crystal, symmetry, system, theory, remark, result
tetragonal SmBiO4, I41/a, -, hybrid DFT (HSE06), -, formation energy -1.98 eV/atom
zincblende ZnPo, -, -, a fit to the RPA's screening (on r2SCAN's bands), -, inverse range of the screening 1.14 Å⁻¹
rhombohedral Ta2MnAl3, R-3m, (10-11) surface plane, DFT (r2SCAN), -, surface energy 2.14 J/m2
tetragonal Mg3MnTe4, P-4m2, -, hybrid DFT (HSE06), -, "highest vibration at Γ, without the longitudinal shift, in HSE06 287 cm⁻¹; strength of the strongest infrared line in HSE06 1077 km/mol per formula unit; strength per volume of all the infrared lines in HSE06 7.09 km/mol per Å³; share of the strongest infrared line in the strength of all, in HSE06 57 %; frequency of the strongest infrared line in HSE06 236 cm⁻¹"
tetragonal DyNbO4, I41/amd, -, DFT (r2SCAN), 4f moments left out, magnetic moment 0.00 μB/atom
cubic PdAg, Pm-3m, -, DFT (r2SCAN), -, formation energy -0.03 eV/atom
cubic CdZn3S4, P-43m, -, phonons at Γ and the response to a field (r2SCAN+rVV10), -, "static permittivity, as AMSET was given it 8.6; polar phonon's effective energy 41 meV"
orthorhombic Hf3GaN, Cmcm, -, "HSE06, intrinsic part, bands filled at 300 K", -, spin Hall conductivity in HSE06 -258 ħ/e S/cm; spin Hall conductivity in HSE06 with the spin along its own flow 64 ħ/e S/cm
monoclinic YScAl2C2O2, Cm, non-spin-polarized, DFT (r2SCAN), -, volume 12.4 Å³/atom
Ba4Ta2O9, P-3c1, -, DFT (r2SCAN), -, magnetic moment 0.00 μB/atom
Ca2AlNbO6, P21/c, -, DFT (r2SCAN), -, shear modulus 111 GPa; Young's modulus 277 GPa
cubic In5Se8, F-43m, -, r2SCAN+rVV10, -, width of the hyperbolic range of photon energy 0.00 eV; chroma C* 5; lightness L* 55; redness a* 0.00; yellowness b* -5; least plasma energy over polarisations 1.49 eV
orthorhombic Mg2CdZnS4, Pmn21, "temperature: 600, bands: hse06, doping: 21", "Boltzmann transport with scattering in proportion to the density of states (r2SCAN's bands fitted to HSE06's, with spin-orbit coupling)", -, "Seebeck coefficient with 10²¹ holes per cm³ at 600 K, with scattering in proportion to the density of states 101 μV/K"
orthorhombic Zn2GaO2N, Cmc21, "temperature: 300, mass of: Ga, mass: 112.4", "Boltzmann equation in r2SCAN, with Ga's mass set to 112.4", -, "share of the lattice thermal conductivity that is tunnelling between modes at 300 K by the Boltzmann equation in r2SCAN, with one element's mass changed 0.57 %; share of the heat-carrying phonons' scattering that is by four-phonon collisions at 300 K by the Boltzmann equation in r2SCAN, with one element's mass changed 7.9 %; free path beyond which half of the heat is carried at 300 K by the Boltzmann equation in r2SCAN, with one element's mass changed 222.1 nm; lattice thermal conductivity along a at 300 K by the Boltzmann equation in r2SCAN, with one element's mass changed 34.20 W/(m K); lattice thermal conductivity along b at 300 K by the Boltzmann equation in r2SCAN, with one element's mass changed 37.98 W/(m K); lattice thermal conductivity along c at 300 K by the Boltzmann equation in r2SCAN, with one element's mass changed 43.48 W/(m K)"
rhombohedral BiInSe3, R3m, -, hybrid DFT (HSE06), -, computed least direct gap 1.27 eV
rhombohedral Fe5Co4Ge, R-3m, -, "phonons alone in PBEsol, with the spins held in order, at 300 K", -, phonon-limited resistivity at 300 K 5.76 μΩ cm; phonon-limited mean free path of electrons at 300 K 28.0 nm
hexagonal Hf2ZrN, P63/mmc, (10-10) surface plane, DFT (r2SCAN), -, work function 3.69 eV
hexagonal SrNi2Ge, P63/mmc, anion: Ge, r2SCAN+rVV10, -, energy of hydrolysis to GeH4 -1.88 eV per H₂O
LiMg2GaSe4, Pmn21, temperature: 300, r2SCAN+rVV10, -, lattice thermal conductivity in its best direction at 300 K by the Boltzmann equation in r2SCAN 8.06 W/(m K); mean lattice thermal conductivity with one isotope of each element at 300 K by the Boltzmann equation in r2SCAN 7.52 W/(m K); share of the heat-carrying phonons' scattering that is by four-phonon collisions at 300 K by the Boltzmann equation in r2SCAN 12.9 %; free path beyond which half of the heat is carried at 300 K by the Boltzmann equation in r2SCAN 99.4 nm; lattice thermal conductivity along a at 300 K by the Boltzmann equation in r2SCAN 6.49 W/(m K); lattice thermal conductivity along b at 300 K by the Boltzmann equation in r2SCAN 7.21 W/(m K)
orthorhombic CdGaAsS, Pmm2, -, DFT (r2SCAN), -, volume 24.1 Å³/atom
rhombohedral CdGa4As4S, R3m, -, hybrid DFT (HSE06), -, computed least direct gap 1.33 eV
monoclinic Sc5HfN5, C2/m, -, DFT (r2SCAN), -, shear modulus 146 GPa; Young's modulus 350 GPa
MgSnAsP, I212121, temperature: 600, DFT (r2SCAN), -, lattice thermal conductivity along c at 600 K by the Boltzmann equation in r2SCAN 6.22 W/(m K)
orthorhombic Ca2VO3, Immm, -, DFT (r2SCAN), -, volume 12.8 Å³/atom